First-principles data

Within GFN1-xTB (tight binding), Co3NiSi4 (R3, rhombohedral) (-1% biaxial strain in the (11-20) plane) is found to have a cell volume per atom of 12 A^3/atom.
Cu3F2Br4 (I4/mmm, tetragonal) was studied in DFT (LDA), where its cell volume per atom equals 21 A^3/atom.